First-principles data

With r2SCAN+rVV10 on rescaled r2SCAN geometries, we obtain for MoN (Pnma) an enthalpy of formation of -0.58 eV/atom. As measured, MoN (phase not stated) has a formation enthalpy of -17 kcal/mol, or -0.369 eV/atom.
With r2SCAN+rVV10, we obtain for polar orthorhombic ZrO₂ (space group Pca2_1) with 6.25% of the cations replaced by Nb and 3.12% of the anions replaced by N (zero pressure, one Zr₃₀Nb₂O₆₂N₂ SQS) an average Born effective charge of Nb of 6.13 e, an average Born effective charge of Zr of 5.40 e, an average Born effective charge of O of -2.71 e and an average Born effective charge of N of -3.28 e.